First-principles data

At the hybrid DFT (HSE06) level, rhombohedral Bi8Te3 (R-3m) shows a ΔEf of -0.11 eV/atom.
At the DFT (r2SCAN) level, α-NaFeO2-type SrHfN2 (R-3m) shows a ΔEf of -1.60 eV/atom.
According to r2SCAN+rVV10, antiperovskite La3InO (Pm-3m) has a ΔEf of -1.63 eV/atom.
According to DFT (r2SCAN), Sc2Mn3Al (C2) has a ΔEf of -0.26 eV/atom.
According to DFT (r2SCAN), Hf3Al3N (Fd-3m) has a ΔEf of -0.87 eV/atom.
At the DFT (r2SCAN) level, CaYO(BO3) (Pnma) shows a ΔEf of -3.38 eV/atom.
According to r2SCAN+rVV10, orthorhombic Ba2PrGaSe5 (Cmc21) has a ΔEf of -1.91 eV/atom.
According to DFT (r2SCAN), monoclinic Ba2BiTaO6 (C2/m) has a ΔEf of -2.77 eV/atom.
At the DFT (r2SCAN) level, tetragonal Zn2OSe (I-42d) shows a ΔEf of -1.14 eV/atom.
According to DFT (r2SCAN), tetragonal In2SnTe (I-42d) has a ΔEf of -0.24 eV/atom.
According to r2SCAN+rVV10, orthorhombic bismuth niobate (Pbcn) has a ΔEf of -2.33 eV/atom.
According to DFT (r2SCAN), cation-ordered rock-salt lithium orthoniobate has a ΔEf of -2.63 eV/atom.
According to DFT (r2SCAN), rhombohedral Mg2Pd4AlSn (R-3m) has a ΔEf of -0.75 eV/atom.
At the optB86b-vdW level, orthorhombic ZrGeTe4 (Cmc21) shows a ΔEf of -0.52 eV/atom.
At the HSE06+D3 level, tetragonal LiZn2InS4 (I-42m) shows a ΔEf of -1.03 eV/atom.
At the r2SCAN+U level, MnInTeO6 (Pc) shows a ΔEf of -1.64 eV/atom.
According to HSE06+D3, As2OS2 (P4/nmm) has a ΔEf of -0.26 eV/atom.
At the hybrid DFT (HSE06) level, Ca2ZnGe2O7 (P-421m) shows a ΔEf of -2.23 eV/atom.
According to optB86b-vdW, Ge2Se3 (P-31m) has a ΔEf of -0.19 eV/atom.
According to DFT (r2SCAN), fcc iridium has a ΔEf of 0.00 eV/atom.
According to DFT (r2SCAN), HfTi3N4 (Pm-3m) has a ΔEf of -1.91 eV/atom.
According to DFT (r2SCAN), rhombohedral La8Co3 (R-3) has a ΔEf of 0.04 eV/atom.
At the DFT (r2SCAN) level, tetragonal Mn2Fe3Pb (I41/amd) shows a ΔEf of 0.26 eV/atom.
At the DFT (r2SCAN) level, orthorhombic Tb4CS2 (Cmmm) shows a ΔEf of -1.53 eV/atom.
According to DFT (r2SCAN), MnRh (Pm-3m) has a ΔEf of -0.42 eV/atom.
At the DFT (r2SCAN) level, tetragonal Zr5In4Al (P4/m) shows a ΔEf of -0.43 eV/atom.
At the DFT (r2SCAN) level, rhombohedral Li3Ir2In3 (R3m) shows a ΔEf of -0.39 eV/atom.
According to DFT (r2SCAN), 3C-barium ruthenate has a ΔEf of -2.02 eV/atom.
At the DFT (r2SCAN) level, orthorhombic Mg5Zn6 (Cmmm) shows a ΔEf of -0.10 eV/atom.
According to r2SCAN+rVV10, dimorphite (As4S3) (Pnma) has a ΔEf of -0.12 eV/atom.
According to DFT (r2SCAN), tetragonal distrontium rhodate (I4/mmm) has a ΔEf of -2.21 eV/atom.
At the r2SCANh level, rhombohedral HgSn(BO3)2 (R-3) shows a ΔEf of -1.94 eV/atom.